[DD-PBE0] diffusion of the interstitial H along the Σ5 (001) twist grain boundary in diamond-cubic Si, in the +1 charge state (remark: not checked against measurements; no finite-size charge correction): activation energy for migration along [310] = 1.15 eV, activation energy for migration along [-130] = 0.92 eV, lowest activation energy for migration along the boundary minus that in the bulk = 0.46 eV
[binary-encounter-Bethe (BEB) theory on G0W0 levels//ωB97X-D3(BJ)] gaseous GeCl2(OMe2), name: dichloro(dimethyl ether)germanium (remark: not checked against measurements): total electron-impact ionization cross section at 70 eV = 18.6 Å², total electron-impact ionization cross section at 100 eV = 17.8 Å², total electron-impact ionization cross section at 200 eV = 13.8 Å², total electron-impact ionization cross section at 500 eV = 7.96 Å², total electron-impact ionization cross section at 1000 eV = 4.78 Å²
[r²SCAN on HSE06 geometries] wurtzite GaN, complex of a substitutional Sn impurity at the Ga site and a H interstitial, charge +1, spin 1/2, about Cs symmetry, nucleus: Ga with 4 N at 1.93 to 1.96 Å, 3.23 Å from the atom with the most spin, mean of 2 alike (remark: this charge is never the stable one): ⁶⁹Ga quadrupole coupling constant = -7.37 MHz, net spin within the atom's Voronoi cell = 0.000 electrons
[PBEsol ΔSCF on r²SCAN+rVV10 geometries] bare cubic TaN(100), distorted, surface Ta atom (bonded to 5 N, and to Ge of the adsorbate; 0.6 Å below the adsorbate-free surface's top heavy atom) beside reacted GeCl4 (split into Cl2Ge (on Ta) and 2 × Cl (on Ta)), coverage 0.65 per nm² (remark: its lab check passed, but had no case like this; the thin slab distorts; the surface is metastable, as it has a lower form; the slab is probably too thin, so it may be 0.4 eV off; other products may be lower): Ta 4f7/2 binding energy shift relative to the substrate peak = -0.59 eV
[rev-vdW-DF2] atomic N on the Mo(100) surface, the most weakly bound atom of an adsorbed layer of 10.1 N atoms/nm² (8 per cell), with the others left on the surface, most stable site: Δz of N from the topmost clean-surface atoms (positive outward) = 0.53 Å, r(N–nearest Mo) = 2.03 Å, distance between N and its nearest N neighbour in the adsorbed layer = 2.96 Å, q_Bader(N) = -1.37 e
[HSE06 on r²SCAN geometries] amorphous GaZnO_x (Ga/Zn = 5/1), metal with a share of the trapped electrons at an O vacancy holding one H (charge -1; with two electrons trapped on metals) (remark: such values missed their lab check; a learned potential made the glass; some sites include a lasting rearrangement of the glass): ⁷¹Ga QCC magnitude (C_Q), avg. of 52 sites where the metal is Ga = 24.9 MHz, smallest magnitude of the ⁷¹Ga quadrupole coupling constant C_Q over 52 sites where the metal is Ga = 13.3 MHz, upper end of the range of unsigned ⁷¹Ga quadrupole couplings C_Q at 52 such gallium sites = 40.4 MHz, 1σ width of the distribution of ⁷¹Ga quadrupolar coupling magnitudes C_Q over 52 sites where that atom is gallium = 6.2 MHz, mean absolute value of the quadrupole coupling C_Q of ⁷¹Ga at the 38 sites bonded to 3 O atoms = 25.5 MHz, mean magnitude of the ⁷¹Ga quadrupole coupling constant C_Q over the 7 sites bonded to 3 O and 1 H = 26.2 MHz
[ωB97X-D3(BJ)] reactant complex (RC) for the ligand-exchange reaction RuHCl3 + BH3 → RuH2Cl2 + BH2Cl in the gas phase, total electron spin 0: additional inter-reactant Ru–B bond distance = 2.18 Å, MBO(Ru–B) for the additional bond between reactants 1 and 2 = 0.55, additional inter-reactant H–B bond distance = 1.48 Å, MBO(H–B) for the additional bond between reactants 1 and 2 = 0.32, q_Hirshfeld (first reactant fragment) = 0.11 e
[r²SCAN] cubic C (Fd-3m), complex of substitutional Al and substitutional N, lowest-energy structure taken separately for each charge: min eig(Pij), elastic dipole tensor, q = -1, EF − E_VBM = 0 (positive for expansion) = 22.7 eV, P2 (principal elastic dipole components ordered P1 ≤ P2 ≤ P3, positive = expansive), q = -1, EF = E_VBM = 26.4 eV, maximum principal elastic dipole, charge -1, EF − E_VBM = 0 (positive for expansion) = 48.4 eV
[LC-ωPBE-D3(BJ)/SMD//B3LYP-D4 with no outer waters] aqueous conversion of [Pb(H3SiO4)(OH)(H2O)2] (seesaw, singlet, ligand bound by 1 O, protonated at O ×3) to [Pb(H2SiO4)(H2O)] (trigonal pyramidal, singlet, ligand bound by 2 O, protonated at O ×2), balanced by liquid water; ligand, in any protonation state: silicate (remark: not checked against measurements): standard Gibbs energy change (ΔG°, 25 °C) = 7.5 kJ mol⁻¹
[harmonic transition-state theory on optB88-vdW//rev-vdW-DF2] the reaction Rh(acac)* → Rh* + acac* on Rh(100), acac: acetylacetonate (remark: the same calculation in rev-vdW-DF2 missed its lab check on barriers; the barrier may be too low, as DFT didn't follow the whole path): log10 of the forward rate constant in s⁻¹ at 200 °C = 4.5, log10 of the forward rate constant in s⁻¹ at 300 °C = 6.0, log10 of the forward rate constant in s⁻¹ at 400 °C = 7.1, common logarithm of the rate constant of the back reaction in s⁻¹ per site, at 300 °C and unit coverages = 6.6
[ωB97M-V/C-PCM//B3LYP-D4] aqueous Si-H bond oxidation of Si(OH)3-H by H2O2 (with NH3), nonconcerted oxidation, 3 additional explicit H₂O, 1 M preformed etchant complex (remark: this method missed its lab check; probably too high, as this functional overestimates saddles with a long O-O bond): ΔG‡ of TS2 for H transfer with O–H formation, Si–H cleavage and O–O cleavage at 25 °C, measured from the separated reactants = 86.6 kJ mol⁻¹
[r²SCAN] cubic GaSb, complex of a substitutional Si impurity at the Sb site and a Sb vacancy defect, charge +2, Cs symmetry, atom: the defect's Si, with 4 Ga as neighbours: highest single-atom vibrational wavenumber with all other atoms frozen = 345 cm-1, second-highest vibrational wavenumber from the single-atom partial Hessian (all other atoms frozen) = 333 cm-1, Einstein wavenumber along the softest principal axis (all other atoms fixed) = 282 cm-1
[r²SCAN] oxygen vacancy near the interface of nitridation-treated SiO2 on the polar surfaces of 4H-SiC, 2.1 Å into the amorphous SiO2 from interface 1, the Si face, (0001), of 4H-SiC against nitrided SiO2, total charge 0, reaction: Si-Si + H2O → Si-OH + H-Si (remark: one path at one site in one model; only H's modes are counted, with one too many at the saddle; not checked against measurements): forward-barrier shift from zero-point motion with hydrogen = -0.081 eV, ΔZPE of the forward barrier for D = -0.057 eV, zero-point vibrational energy correction to the reverse activation barrier, ordinary hydrogen (¹H) = -0.020 eV, ΔZPE of the reverse barrier with deuterium = -0.014 eV, ZPE(final state) − ZPE(initial state), H isotope = -0.061 eV, zero-point energy contribution to ΔE of reaction, with deuterium = -0.043 eV
[BEEF-vdW on rescaled rev-vdW-DF2 geometries] substitutional Zr at a site 2.3 Å below the Ru(10-11) surface (remark: the same calculation in rev-vdW-DF2 missed its lab check on pure metals): Zr-for-Ru substitution energy vs. solid zirconium and ruthenium = -0.73 eV, E_seg (vs. equivalent site 4.4 Å deep, negative when this site is preferred) = -0.23 eV
[rev-vdW-DF2] SiH2Cl adsorbed on Ni/Si-terminated NiSi(111) precovered with 1.9 Me-amd per nm², 1.54 nm² cell, Me-amd: N,N'-dimethylacetamidinate (remark: this method missed its lab check on clean surfaces; the layer rearranges into a higher form than its reference, and a lower one may exist; the search may have missed a lower arrangement of the layer; the clean surface's cell may differ in width): adsorption energy relative to that on the clean surface (positive = destabilized) = 0.00 eV
[r²SCAN with HSE06 band edges] HfZrO4 (Cmmm), substitutional Rh impurity at the Hf site: zero-phonon line (ZPL) for electron capture at q = 0 = 3.41 eV, Franck–Condon shift for electron capture at charge 0 = 0.79 eV, ⟨ħω⟩ (e⁻ capture, initial q = 0) = 79 meV, lower bound on the Huang–Rhys factor S for electron capture in charge state 0 = 10.1, classical barrier for nonradiative electron capture in the 0 charge state = 2.17 eV, luminescence band width at 300 K for capture of an electron by the defect with charge 0 = 0.62 eV